(100)-oriented Zn₂TaN₃ surface [Cmc2₁], 9.7 Å thin film by HISS → calculated smallest direct gap 4.282 eV